First-principles data

With r²SCAN+U, we obtain for the (01-12) surface of Ba3MnNb2O9 [P-3m1] (ending in half a plane of O over BaNbO) a change in distance of the outermost O atoms from the slab midplane on relaxation of 0.37 Å.
Calculations on an yttrium-for-calcium substitution in Ca2PdO4 [Pbam] (in equilibrium with the host's decomposition products) with r²SCAN with HSE06 band edges (remark: further charges may be stable) yield a formation energy E_f of the defect with charge +1 for a Fermi level at the top of the valence band of -1.08 eV and a formation energy E_f of the defect with charge 0 for a Fermi level at the top of the valence band of 0.63 eV.
Calculations on Be on Al's site next to a vacancy of As in zinc-blende AlAs [F-43m] with DFT-HSE06 (remark: the host may rearrange around Be_Al–v_As(-2)) yield a trap level E_t − E_v (-2/-1) of 1.96 eV and a trap depth E_c − E_t (-2/-1) of 0.13 eV.
With DFT-HSE06, we obtain for the (1110) surface of Mg2CdZn2Te5 [I-4m2] (ending in Mg2CdZn2Te5 over Mg2CdZn2Te5, from the bulk band edges) an IP of 5.85 eV.
With DFT-r2SCAN, we obtain for a disordered solid solution of La3Ir0.25Sb0.75O7 [Cmcm] an atomic volume of 14.9 Å³/atom.
With DFT-r2SCAN, we obtain for Ir4PtAl5(105) [P4/mmm] (terminated by Ir4PtAl5 over Ir4PtAl5) a change in distance of the outermost Pt atoms from the slab midplane on relaxation of 0.02 Å.
With DFT-r2SCAN, we obtain for vacancy-assisted diffusion of substitutional arsenic on phosphorus sites in InP (1+ charge state) (remark: this method missed its lab check) a migration energy E_m for 3D transport of 2.43 eV.
With r²SCAN with HSE06 band edges, we obtain for F on O's site in Ca2TiO4 [Pnma] (site 8d at 0.16 0.54 0.28) a zero-phonon energy for hole capture at a centre of charge 0 of 4.51 eV, a reorganization energy for hole capture by the q = 0 defect of 1.28 eV, a ⟨ħω⟩ (h⁺ capture, initial q = 0) of 68 meV, a lower bound on the Huang–Rhys factor S for hole capture in charge state 0 of 18.9, a crossing-point barrier for nonradiative multiphonon hole capture by the center in charge state 0 of 2.03 eV and a PL peak position for radiative hole capture by the 0 charge state of 3.23 eV.
With DFT-HSE06, we obtain for CdPuO2(TeO3)2 [C2/m] a computed bandgap in the monolayer limit of 3.20 eV.
With r²SCAN with HSE06 band edges, we obtain for a vanadium-for-zinc substitution in CdZnS2 [Pmc2_1] a trap level E_t − E_v (+1/+2) of 0.21 eV, a trap depth E_c − E_t (+1/+2) of 2.41 eV, a trap level E_t − E_v (0/+1) of 1.91 eV and a trap depth E_c − E_t (0/+1) of 0.71 eV.
Calculations on the indium self-interstitial in Y3InO6 [R-3] (in the growth regime where the defect forms most readily) with r²SCAN with HSE06 band edges yield a formation energy E_f of the defect with charge +3 for a Fermi level at the top of the valence band of -4.95 eV, a formation energy E_f of the defect with charge +2 for a Fermi level at the top of the valence band of -1.37 eV, a formation energy E_f of the defect with charge +1 for a Fermi level at the top of the valence band of 1.67 eV, a formation energy E_f of the defect with charge 0 for a Fermi level at the top of the valence band of 5.39 eV, a formation energy E_f of the defect with charge -1 for a Fermi level at the top of the valence band of 8.85 eV and a formation energy E_f of the defect with charge -2 for a Fermi level at the top of the valence band of 13.04 eV.
With DFT-r2SCAN, we obtain for Sr4ZnIn3(001) [P4/mmm] (terminated by a half layer of Zn over Sr) a mean of the two principal surface stresses (tension positive) of -0.2 N/m.
Calculations on a disordered solid solution of Sn0.489Ca0.511Te [Fm-3m] with r²SCAN+rVV10 yield an E_form of -1.09 eV/atom.
Calculations on Ba4TiP4(210) [P-43n] (terminated by BaP (out of Ba5P) over 3 Ba (out of Ba5P), BaP (out of Ba2P), BaP5, Ti, Ba5P (out of Ba5P2) and Ba2P5, from the bulk band edges) with r²SCAN+rVV10 yield an E_vac − E_CBM of 1.89 eV.
With DFT-HSE06, we obtain for a complex of an yttrium-for-hafnium substitution and a titanium-for-hafnium substitution in hafnon (HfSiO4) a trap level E_t − E_v (-3/-2) of 6.70 eV and a trap depth E_c − E_t (-3/-2) of 0.54 eV.
With DFT-r2SCAN, we obtain for Ni and Zr on each other's sites in Zr2Ni12P7 [P-6] (charge: 0) a swap energy ΔE_swap for two nearby atoms of 2.16 eV.